DFT-r2SCAN gives an O atom (bonded to 2 In and 1 Ga; to 2 In, 1 Ga and 1 Zn without the defect; 1.95 Å from the defect) at an O vacancy (charge +2; the missing O was bonded to 1 In, 1 Ga and 1 Zn; nearest metals In at 2.1 Å, Zn at 2.2 Å, Ga at 2.4 Å, Zn at 2.9 Å and Zn at 3.0 Å) in amorphous InGaZnO4 (remark: such values missed their lab check; a learned potential made the glass) a quadrupole coupling C_Q of ¹⁷O of 6.12 MHz and a field-gradient asymmetry η of 0.09.